Calculations on zinc-blende InSb in F-43m with PET-OMAD-S (machine-learned potential) yield a mean lattice thermal conductivity at 300 K of 13.87 W/(m K) and a mean lattice thermal conductivity at 300 K with a single isotope of each element of 13.95 W/(m K). In the lab, it shows a thermal conductivity of 0.18 W/(cm K) (300 K).
With PET-OMat-S (machine-learned potential), we obtain for B3As2Sb in P3m1 a mean lattice thermal conductivity at 300 K of 281.2 W/(m K), a lattice thermal conductivity across the c axis at 300 K of 337.7 W/(m K), a lattice thermal conductivity along the c axis at 300 K of 168.0 W/(m K) and a mean lattice thermal conductivity at 300 K with a single isotope of each element of 330.0 W/(m K).
Calculations on YScAlN3 in P3m1 (+1.6% uniaxial deformation along [1-100]) with PET-OMAD-S (machine-learned potential) yield a mean lattice thermal conductivity at 300 K of 6.678 W/(m K), a lattice thermal conductivity across the c axis at 300 K of 7.027 W/(m K), a lattice thermal conductivity along the c axis at 300 K of 5.979 W/(m K) and a mean lattice thermal conductivity at 300 K with a single isotope of each element of 6.679 W/(m K).
With PBEsol, we obtain for HfTiO4 in I41/amd a mean lattice thermal conductivity at 300 K of 2.396 W/(m K), a lattice thermal conductivity across the c axis at 300 K of 2.192 W/(m K), a lattice thermal conductivity along the c axis at 300 K of 2.806 W/(m K) and a mean lattice thermal conductivity at 300 K with a single isotope of each element of 2.399 W/(m K).
Calculations on h-MgO in P63/mmc with PET-OMat-S (machine-learned potential) yield a mean lattice thermal conductivity at 300 K of 68.81 W/(m K), a lattice thermal conductivity across the c axis at 300 K of 49.43 W/(m K), a lattice thermal conductivity along the c axis at 300 K of 107.6 W/(m K) and a mean lattice thermal conductivity at 300 K with a single isotope of each element of 73.93 W/(m K). Experimentally, MgO (Fm-3m) has a thermal conductivity of 37.7 W/(m K) (298 K) and a thermal conductivity of 40 W/(m K) (ceramic, 298 K, approximate typical value, dense, fine-grained). Experimentally, MgO (cubic, Fm-3m) has a thermal conductivity of 37.7 W/(m K) (311 K).
Calculations on RbLiZnO2 in I-4m2 with r²SCAN yield a mean lattice thermal conductivity at 300 K of 3.992 W/(m K), a lattice thermal conductivity across the c axis at 300 K of 5.274 W/(m K), a lattice thermal conductivity along the c axis at 300 K of 1.427 W/(m K) and a mean lattice thermal conductivity at 300 K with a single isotope of each element of 4.048 W/(m K).
With PET-OMAD-S (machine-learned potential), we obtain for Cd3Hg2Te5 in I-4m2 a mean lattice thermal conductivity at 300 K of 1.241 W/(m K), a lattice thermal conductivity across the c axis at 300 K of 1.332 W/(m K) and a mean lattice thermal conductivity at 300 K with a single isotope of each element of 1.244 W/(m K).
With PBEsol, we obtain for BeCuP in R-3m (remark: doubtful: two programs disagree under PBEsol) a mean lattice thermal conductivity at 300 K of 5.504 W/(m K), a lattice thermal conductivity along the c axis at 300 K of 4.471 W/(m K) and a mean lattice thermal conductivity at 300 K with a single isotope of each element of 5.530 W/(m K).
Calculations on Cd3HgSe4 in P-43m with PBEsol yield a mean lattice thermal conductivity at 300 K of 2.523 W/(m K) and a mean lattice thermal conductivity at 300 K with a single isotope of each element of 2.547 W/(m K).
Calculations on LiNbO2 in P63/mmc with PET-OMAD-S (machine-learned potential) yield a mean lattice thermal conductivity at 300 K of 15.55 W/(m K), a lattice thermal conductivity across the c axis at 300 K of 21.55 W/(m K), a lattice thermal conductivity along the c axis at 300 K of 3.559 W/(m K) and a mean lattice thermal conductivity at 300 K with a single isotope of each element of 15.70 W/(m K).
With PET-OMat-S (machine-learned potential), we obtain for Sn3Ge2SiN8 in R3m (at 6 GPa) a mean lattice thermal conductivity at 300 K of 18.79 W/(m K), a lattice thermal conductivity across the c axis at 300 K of 15.11 W/(m K), a lattice thermal conductivity along the c axis at 300 K of 26.15 W/(m K) and a mean lattice thermal conductivity at 300 K with a single isotope of each element of 19.91 W/(m K).
With PET-OMat-S (machine-learned potential), we obtain for KInTe2 in I4/mcm a mean lattice thermal conductivity at 300 K of 0.945 W/(m K), a lattice thermal conductivity across the c axis at 300 K of 0.462 W/(m K), a lattice thermal conductivity along the c axis at 300 K of 1.911 W/(m K) and a mean lattice thermal conductivity at 300 K with a single isotope of each element of 0.952 W/(m K).
Calculations on Mg2ZnS3 in P-3m1 with r²SCAN yield a mean lattice thermal conductivity at 300 K of 2.219 W/(m K), a lattice thermal conductivity across the c axis at 300 K of 2.374 W/(m K), a lattice thermal conductivity along the c axis at 300 K of 1.909 W/(m K) and a mean lattice thermal conductivity at 300 K with a single isotope of each element of 2.233 W/(m K).
Calculations on B6As in R-3m with PET-OMAD-S (machine-learned potential) yield a mean lattice thermal conductivity at 300 K of 86.97 W/(m K), a lattice thermal conductivity across the c axis at 300 K of 91.13 W/(m K), a lattice thermal conductivity along the c axis at 300 K of 78.63 W/(m K) and a mean lattice thermal conductivity at 300 K with a single isotope of each element of 93.55 W/(m K). In the lab, it shows a thermal conductivity of 1.2 W/(cm K) (single crystal, 298 K) and a thermal conductivity of 1.2 W/(cm K), or 120 W/(m K) (boron carbide type, rhombohedral, 300 K, crystal orientation not reported).
Calculations on GeSi5 in P3m1 (P = 1 GPa) with PET-MAD-S 1.6 (machine-learned potential) yield a mean lattice thermal conductivity at 300 K of 71.58 W/(m K), a lattice thermal conductivity across the c axis at 300 K of 81.90 W/(m K), a lattice thermal conductivity along the c axis at 300 K of 50.92 W/(m K) and a mean lattice thermal conductivity at 300 K with a single isotope of each element of 80.86 W/(m K).
With PBEsol, we obtain for chalcopyrite-type CuPN2 (+2.25% uniaxial deformation along [110]) (remark: doubtful: two programs disagree under PBEsol) a mean lattice thermal conductivity at 300 K of 11.22 W/(m K), a lattice thermal conductivity across the c axis at 300 K of 10.64 W/(m K) and a mean lattice thermal conductivity at 300 K with a single isotope of each element of 11.26 W/(m K).
Calculations on Na3TeF in Pm-3m with r²SCAN yield a mean lattice thermal conductivity at 300 K of 2.017 W/(m K) and a mean lattice thermal conductivity at 300 K with a single isotope of each element of 2.025 W/(m K).
Calculations on ThO2 in Fm-3m with PET-MAD-S 1.6 (machine-learned potential) yield a mean lattice thermal conductivity at 300 K of 12.69 W/(m K) and a mean lattice thermal conductivity at 300 K with a single isotope of each element of 12.70 W/(m K). Experiment gives ThO2 (Fm-3m) a thermal conductivity of 10 W/(m K).
With r²SCAN, we obtain for HfSiGe2O8 in C2/m (remark: doubtful) a mean lattice thermal conductivity at 300 K of 6.098 W/(m K) and a mean lattice thermal conductivity at 300 K with a single isotope of each element of 6.136 W/(m K).
With r²SCAN, we obtain for hexagonal LiO in P63/mmc a mean lattice thermal conductivity at 300 K of 7.784 W/(m K), a lattice thermal conductivity across the c axis at 300 K of 8.368 W/(m K), a lattice thermal conductivity along the c axis at 300 K of 6.616 W/(m K) and a mean lattice thermal conductivity at 300 K with a single isotope of each element of 7.868 W/(m K).
Calculations on ScInN2 in Pmmn (-3% uniaxial deformation along [001]) with PET-OMAD-S (machine-learned potential) yield a mean lattice thermal conductivity at 300 K of 11.81 W/(m K) and a mean lattice thermal conductivity at 300 K with a single isotope of each element of 11.82 W/(m K).
With PBEsol, we obtain for Ba4HfSnO8 in Cmmm a mean lattice thermal conductivity at 300 K of 3.696 W/(m K) and a mean lattice thermal conductivity at 300 K with a single isotope of each element of 3.704 W/(m K).
Calculations on YScV2O8 in I-4m2 with r²SCAN yield a mean lattice thermal conductivity at 300 K of 3.389 W/(m K), a lattice thermal conductivity across the c axis at 300 K of 3.197 W/(m K), a lattice thermal conductivity along the c axis at 300 K of 3.772 W/(m K) and a mean lattice thermal conductivity at 300 K with a single isotope of each element of 3.391 W/(m K).
With PET-OMat-S (machine-learned potential), we obtain for Zn2SSe in I-42d a mean lattice thermal conductivity at 300 K of 14.63 W/(m K), a lattice thermal conductivity across the c axis at 300 K of 14.52 W/(m K), a lattice thermal conductivity along the c axis at 300 K of 14.85 W/(m K) and a mean lattice thermal conductivity at 300 K with a single isotope of each element of 15.36 W/(m K).